Calculated properties

With DFT (PBEsol), we obtain for Ge7C (space group Amm2) a cell volume per atom of 19.9 A^3/atom. Calculations on Ca2Mg2SeS3 (space group Amm2) with DFT (r2SCAN) (remark: doubtful: the cell and its end members may not have kept one structure) yield a mixing energy relative to CaMgS₂ and CaMgSe₂ in the Cmcm structure of 9.039 meV/atom. Calculations on ZnBa₂P₂ (space group Ibam) with WC yield a cell volume per atom of 27.8 A^3/atom. Calculations on Sn2GeSi (space group R3m) (-1.5% biaxial strain in the (0001) plane) with r²SCANh yield a calculated minimum direct band gap of 0.683 eV. With DFT (r2SCAN), we obtain for Zn₃NF₃ (space group Pm3̄m) a CBM effective mass of 0.29 m_0. With MACE-MPA-0 (machine-learned potential), we obtain for Ni₄PtZr (space group F4̄3m) (at 5 GPa) a cell volume per atom of 12.9 A^3/atom. With HISS, we obtain for CuAg₂Pt₃ (space group P3̄m1) a calculated band gap of 0.00 eV. Calculations on Sn₂Ge₃C (space group Imm2) with hybrid DFT (HSE06) yield a wavenumber of the lowest-lying optical phonon at the Brillouin zone centre (negative if imaginary) of 47.96 1/cm. With r²SCAN+D3(BJ)-ATM, we obtain for NaBC (space group P63/mmc) (+3% biaxial strain in the (0001) plane, other dimensions held) a total (electronic + ionic) dielectric constant of 11.3. With DFT (PBEsol), we obtain for Li₂KSb (space group R3̄m) a hole eff. mass (directional harmonic avg.) of 0.289 m_0, a polycrystalline shear modulus in the Voigt-Reuss-Hill approximation of 14.09 GPa, a Young's modulus (Voigt–Reuss–Hill average) of 33.27 GPa, an elastic constant C11 of 66.05 GPa and an elastic constant C12 of 9.94 GPa. Calculations on GaAl2P3 (space group I-4m2) (at 0.5 GPa) with DFT (r2SCAN) yield a volumetric strain of -0.549 %. Calculations on Sr2NiCuSb2 (space group P-6m2) with r²SCAN+rVV10 yield a cell volume per atom of 25.3 A^3/atom. Calculations on SrIrCoB2 (space group I-4m2) with MACE-MPA-0 (machine-learned potential) yield a wavenumber of the lowest-lying optical phonon at the Brillouin zone centre (negative if imaginary) of 94.70 1/cm. With DFT (r2SCAN), we obtain for As5P3 (space group P3m1) a mean density of states in a window of roughly ±0.4 eV centred on E_F of 0.124 states/eV per atom. Calculations on TaCuGe2 (space group P4/mmm) with PET-OMAD-S (machine-learned potential) (remark: without LO-TO splitting) yield a highest phonon wavenumber at q = 0 (without LO–TO splitting) of 224 1/cm. With TM, we obtain for HfLi₂Br₂I₄ (space group C2/m) a formation enthalpy of -1.34 eV atom⁻¹. Calculations on ScNbP2 (space group R3m) with optPBE-vdW yield a cell volume per atom of 17.5 A^3/atom. With SevenNet-0 (machine-learned potential), we obtain for Al₄BAs₄Sb (space group R3m) a wavenumber of the lowest-lying optical phonon at the Brillouin zone centre (negative if imaginary) of 39.31 1/cm. Calculations on PtCuPd₄Fe₂ (space group Cmmm) (at 8 GPa) with DFT (r2SCAN) yield a wavenumber of the lowest-lying optical phonon at the Brillouin zone centre (negative if imaginary) of 49.44 1/cm. With DFT (r2SCAN), we obtain for Ba2AgAs (space group R-3m) a cell volume per atom of 40.0 A^3/atom. With DFT (PBEsol), we obtain for Ta2Pt (space group I4/mmm) a wavenumber of the lowest-lying optical phonon at the Brillouin zone centre (negative if imaginary) of 101.7 1/cm. Calculations on GaIn₅N₅As (space group P3m1) with hybrid DFT (HSE06) (remark: doubtful: it includes the strain energy of another functional's geometry) yield a formation enthalpy of 0.06 eV atom⁻¹. Calculations on TlK₂RbCl₄ (space group P2/m) with WC (remark: doubtful) yield a hole eff. mass (directional harmonic avg.) of 1.720 m_0. With r²SCAN+rVV10, we obtain for NbIn₃S₄ (space group I4̄3m) a hole eff. mass (directional harmonic avg.) of 1.462 m_0. Calculations on AuMnO2 (space group C2/m) with DFT (r2SCAN) (remark: not the ground state) yield a density of 9.358 g/cm3, an average distance from each atom to its closest neighbor of 1.969 Å, a length of lattice vector a of 5.630 Å, a cell length b of 2.923 Å, a cell length c of 6.285 Å and a β (conventional cell) of 103.1 deg. With MACE-MPA-0 (machine-learned potential), we obtain for Cd₂MgPClI₂ (space group Pm) a wavenumber of the lowest-lying optical phonon at the Brillouin zone centre (negative if imaginary) of 34.14 1/cm. With DFT (LDA), we obtain for BiNi₅Te₂ (space group I4/mmm) a mean density of states in a window of roughly ±0.2 eV centred on E_F of 0.742 states/eV per atom. With optB88-vdW, we obtain for Cu₂TeI₆ (space group R3̄) a formation enthalpy of -0.47 eV atom⁻¹. Calculations on Sn₃Mo₂Sb (space group Fmm2) with DFT (PBEsol) yield a cell volume per atom of 20.3 A^3/atom. Calculations on InGaO2 (space group C2/c) with MACE-MPA-0 (machine-learned potential) yield a cell volume per atom of 18.4 A^3/atom. With r²SCAN+D4, we obtain for Zn₃Hg₄CdTe₈ (space group P3m1) (remark: doubtful: the gap is so narrow that the bands may be inverted) a hole eff. mass (directional harmonic avg.) of 0.084 m_0. Calculations on AlAu₂NaF₆ (space group R3̄) with MS-B86bl (remark: doubtful) yield a hole eff. mass (directional harmonic avg.) of 5.135 m_0.